{"compound": "step from cyclo[C(CHC)CHCHCHCHCH]* and O* (initial state) to cyclo[C(CHC)CHCCHCHCH]* and OH* (final state) on the Ru(0001) facet", "method": "harmonic transition-state theory on rev-vdW-DF2", "remark": "this method missed its lab check on barriers", "base-10 logarithm of the per-site forward rate constant in s⁻¹ at 200 °C and unit coverages": -4.4, "base-10 logarithm of the per-site forward rate constant in s⁻¹ at 300 °C and unit coverages": -1.3, "base-10 logarithm of the per-site forward rate constant in s⁻¹ at 400 °C and unit coverages": 0.8, "log10 of the reverse rate constant in s⁻¹ at 300 °C, per site at unit coverages": 6.9}
{"compound": "the reaction CH3C(O)NCH* → CH3C(O)NC* + H* on Ir(111)", "method": "harmonic transition-state theory on rev-vdW-DF2", "remark": "this method missed its lab check on barriers; no saddle, as the path falls straight to the products", "log10 of the rate constant of the forward reaction in s⁻¹ at 200 °C": 7.8, "log10 of the rate constant of the forward reaction in s⁻¹ at 300 °C": 8.7, "log10 of the rate constant of the forward reaction in s⁻¹ at 400 °C": 9.4, "log10 of the reverse rate constant in s⁻¹ at 300 °C, per site at unit coverages": 4.8}
{"compound": "splitting of Al(CH3)F* into co-products AlF* and CH3* on the (110) face of molybdenum", "method": "harmonic transition-state theory on r²SCAN+rVV10//rev-vdW-DF2", "remark": "the same calculation in rev-vdW-DF2 missed its lab check on barriers; no saddle, as the path falls straight to the products", "log10 of the rate constant of the forward reaction in s⁻¹ at 200 °C": 12.8, "log10 of the rate constant of the forward reaction in s⁻¹ at 300 °C": 12.6, "log10 of the rate constant of the forward reaction in s⁻¹ at 400 °C": 12.4, "log10 of the reverse rate constant in s⁻¹ at 300 °C, per site at unit coverages": 7.4}
{"compound": "the reaction CH3CHCH* → CH3CCH* + H* on Si-terminated PtSi(011) (axes b < a < c)", "method": "harmonic transition-state theory on optB88-vdW//rev-vdW-DF2", "remark": "the same calculation in rev-vdW-DF2 missed its lab check on barriers", "log10 of the rate constant of the forward reaction in s⁻¹ at 200 °C": -3.1, "log10 of the rate constant of the forward reaction in s⁻¹ at 300 °C": -0.5, "log10 of the rate constant of the forward reaction in s⁻¹ at 400 °C": 1.4, "log10 of the reverse rate constant in s⁻¹ at 300 °C, per site at unit coverages": -0.6}
{"compound": "elementary step cyclo[CCH(O)CH2CH2CCHCHCH]* → cyclo[C(O)CCHCHCHCCH2CH2]* + H* on the Rh(211) surface", "method": "harmonic transition-state theory on r²SCAN+rVV10//rev-vdW-DF2", "remark": "the same calculation in rev-vdW-DF2 missed its lab check on barriers; the slab's lower magnetic state isn't used", "log10 of the rate constant of the forward reaction in s⁻¹ at 200 °C": 9.4, "log10 of the rate constant of the forward reaction in s⁻¹ at 300 °C": 10.2, "log10 of the rate constant of the forward reaction in s⁻¹ at 400 °C": 10.7, "log10 of the reverse rate constant in s⁻¹ at 300 °C, per site at unit coverages": 5.7}
{"compound": "Ti(NH)Cl4* + H* -> Ti(NH)Cl3* + HCl* on N/Ti-terminated TiN (100)", "method": "harmonic transition-state theory on RPBE//rev-vdW-DF2", "remark": "only an estimate, as no saddle converged; a reactant or product has no intact minimum", "base-10 logarithm of the per-site forward rate constant in s⁻¹ at 200 °C and unit coverages": -0.4, "base-10 logarithm of the per-site forward rate constant in s⁻¹ at 300 °C and unit coverages": 2.1, "base-10 logarithm of the per-site forward rate constant in s⁻¹ at 400 °C and unit coverages": 3.8}
{"compound": "*Al(C2H5)3Br → *Al(C2H5)2Br + *C2H5 on the Al-terminated (110) facet of Al3Ti", "method": "harmonic transition-state theory on RPBE//rev-vdW-DF2", "remark": "only an estimate, as no saddle converged; a reactant or product has no intact minimum", "log10 of the rate constant of the forward reaction in s⁻¹ at 200 °C": 9.2, "log10 of the rate constant of the forward reaction in s⁻¹ at 300 °C": 9.8, "log10 of the rate constant of the forward reaction in s⁻¹ at 400 °C": 10.3}
{"compound": "the reaction Al(CH3CH(CH2)CH3)2(CH3)* → Al(CH3CH(CH2)CH3)(CH3)* + CH3CH(CH2)CH3* on Al-terminated Al3Ta(110)", "method": "harmonic transition-state theory on RPBE//rev-vdW-DF2", "remark": "a bond is so stretched that an adsorbate may be little more than its pieces; the saddle has no imaginary mode on a rigid slab; the path may not begin at the reactant's pose", "log10 of the rate constant of the forward reaction in s⁻¹ at 200 °C": 9.9, "log10 of the rate constant of the forward reaction in s⁻¹ at 300 °C": 10.3, "log10 of the rate constant of the forward reaction in s⁻¹ at 400 °C": 10.6}
{"compound": "reaction Al(CH3CH(CH2)CH3)2(N(CH3)2)* → Al(CH3CH(CH2)CH3)(N(CH3)2)* + CH3CH(CH2)CH3* on Al-terminated γ-TiAl(110)", "method": "harmonic transition-state theory on r²SCAN+rVV10//rev-vdW-DF2", "remark": "the same calculation in rev-vdW-DF2 missed its lab check on barriers; the slab's lower magnetic state isn't used", "log10 of the rate constant of the forward reaction in s⁻¹ at 200 °C": 12.4, "log10 of the rate constant of the forward reaction in s⁻¹ at 300 °C": 12.4, "log10 of the rate constant of the forward reaction in s⁻¹ at 400 °C": 12.5, "log10 of the reverse rate constant in s⁻¹ at 300 °C, per site at unit coverages": 8.5, "log10 of the reactive sticking probability at 300 °C": 0.0}
{"compound": "reaction Ni(tmeda)Cl2* + Al(N(CH3)2)2* → Ni(tmeda)Cl* + Al(N(CH3)2)2Cl* on Al/Ni-terminated NiAl(110)", "system": "tmeda: tetramethylethylenediamine", "method": "harmonic transition-state theory on optB88-vdW//rev-vdW-DF2", "remark": "the same calculation in rev-vdW-DF2 missed its lab check on barriers; no saddle was found on the path", "base-10 logarithm of the per-site forward rate constant in s⁻¹ at 200 °C and unit coverages": 11.5, "base-10 logarithm of the per-site forward rate constant in s⁻¹ at 300 °C and unit coverages": 12.0, "base-10 logarithm of the per-site forward rate constant in s⁻¹ at 400 °C and unit coverages": 12.3, "log10 of the reverse rate constant in s⁻¹ at 300 °C, per site at unit coverages": -1.8}
{"compound": "surface step HCOOH* + O* → HCOO* + OH* on the (110) face of tungsten", "method": "harmonic transition-state theory on optB88-vdW//rev-vdW-DF2", "remark": "the same calculation in rev-vdW-DF2 missed its lab check on barriers", "base-10 logarithm of the per-site forward rate constant in s⁻¹ at 200 °C and unit coverages": 8.9, "base-10 logarithm of the per-site forward rate constant in s⁻¹ at 300 °C and unit coverages": 9.6, "base-10 logarithm of the per-site forward rate constant in s⁻¹ at 400 °C and unit coverages": 10.1, "log10 of the reverse rate constant in s⁻¹ at 300 °C, per site at unit coverages": 11.2}
{"compound": "surface reaction SiClI2_ads → SiClI_ads + I_ads on CoSi(100), Co/Si termination", "method": "harmonic transition-state theory on r²SCAN+rVV10//rev-vdW-DF2", "remark": "the same calculation in rev-vdW-DF2 missed its lab check on barriers; the slab's lower magnetic state isn't used", "log10 of the rate constant of the forward reaction in s⁻¹ at 200 °C": 10.2, "log10 of the rate constant of the forward reaction in s⁻¹ at 300 °C": 10.6, "log10 of the rate constant of the forward reaction in s⁻¹ at 400 °C": 10.9, "log10 of the reverse rate constant in s⁻¹ at 300 °C, per site at unit coverages": 9.0}
{"compound": "the reaction NH3* → NH2* + H* on Ni-terminated δ-Ni2Si(100) (axes b < a < c)", "method": "harmonic transition-state theory on optB88-vdW//rev-vdW-DF2", "remark": "the same calculation in rev-vdW-DF2 missed its lab check on barriers", "log10 of the rate constant of the forward reaction in s⁻¹ at 200 °C": -2.4, "log10 of the rate constant of the forward reaction in s⁻¹ at 300 °C": 0.1, "log10 of the rate constant of the forward reaction in s⁻¹ at 400 °C": 1.9, "log10 of the reverse rate constant in s⁻¹ at 300 °C, per site at unit coverages": 1.9, "log10 of the reactive sticking probability at 300 °C": -5.2}
{"compound": "the reaction HCl* → Cl* + H* on Si-terminated C54-TiSi2(111)", "method": "harmonic transition-state theory on optB88-vdW//rev-vdW-DF2", "remark": "the same calculation in rev-vdW-DF2 missed its lab check on barriers", "log10 of the rate constant of the forward reaction in s⁻¹ at 200 °C": 10.9, "log10 of the rate constant of the forward reaction in s⁻¹ at 300 °C": 10.9, "log10 of the rate constant of the forward reaction in s⁻¹ at 400 °C": 11.0, "log10 of the reverse rate constant in s⁻¹ at 300 °C, per site at unit coverages": 3.2, "log10 of the reactive sticking probability at 300 °C": -1.0}
{"compound": "the reaction CH3OH* → CH3* + OH* on Al-terminated RuAl(100)", "method": "harmonic transition-state theory on rev-vdW-DF2", "remark": "this method missed its lab check on barriers; a structure isn't fully relaxed", "log10 of the rate constant of the forward reaction in s⁻¹ at 200 °C": 5.9, "log10 of the rate constant of the forward reaction in s⁻¹ at 300 °C": 7.4, "log10 of the rate constant of the forward reaction in s⁻¹ at 400 °C": 8.5, "log10 of the reverse rate constant in s⁻¹ at 300 °C, per site at unit coverages": -8.5, "log10 of the reactive sticking probability at 300 °C": -2.5}
{"compound": "NH3(a) → NH2(a) + H(a) on the Si-terminated (111) face of CoSi2", "method": "harmonic transition-state theory on RPBE//rev-vdW-DF2", "remark": "a stray imaginary mode, so a lower structure may lie near", "log10 of the rate constant of the forward reaction in s⁻¹ at 200 °C": 4.6, "log10 of the rate constant of the forward reaction in s⁻¹ at 300 °C": 6.1, "log10 of the rate constant of the forward reaction in s⁻¹ at 400 °C": 7.2, "log10 of the reverse rate constant in s⁻¹ at 300 °C, per site at unit coverages": 4.3, "log10 of the reactive sticking probability at 300 °C": -6.0}
{"compound": "the reaction PH2* → PH* + H* on Ni/Si-terminated NiSi(010) (axes b < a < c)", "method": "harmonic transition-state theory on rev-vdW-DF2", "remark": "this method missed its lab check on barriers", "log10 of the rate constant of the forward reaction in s⁻¹ at 200 °C": 11.8, "log10 of the rate constant of the forward reaction in s⁻¹ at 300 °C": 12.0, "log10 of the rate constant of the forward reaction in s⁻¹ at 400 °C": 12.2, "log10 of the reverse rate constant in s⁻¹ at 300 °C, per site at unit coverages": 6.6}
{"compound": "dissociation step *CCHC → *CHC + *C on the (0001) facet of Co", "method": "harmonic transition-state theory on r²SCAN+rVV10//rev-vdW-DF2", "remark": "the same calculation in rev-vdW-DF2 missed its lab check on barriers; the barrier may be too low, as DFT didn't follow the whole path", "log10 of the rate constant of the forward reaction in s⁻¹ at 200 °C": 1.8, "log10 of the rate constant of the forward reaction in s⁻¹ at 300 °C": 3.8, "log10 of the rate constant of the forward reaction in s⁻¹ at 400 °C": 5.3, "log10 of the reverse rate constant in s⁻¹ at 300 °C, per site at unit coverages": 4.7}
{"compound": "reaction NH* + O* → OH* + N* on Si-terminated tetragonal MoSi2(112)", "method": "harmonic transition-state theory on r²SCAN+rVV10//rev-vdW-DF2", "remark": "the same calculation in rev-vdW-DF2 missed its lab check on barriers", "base-10 logarithm of the per-site forward rate constant in s⁻¹ at 200 °C and unit coverages": 6.6, "base-10 logarithm of the per-site forward rate constant in s⁻¹ at 300 °C and unit coverages": 7.8, "base-10 logarithm of the per-site forward rate constant in s⁻¹ at 400 °C and unit coverages": 8.6}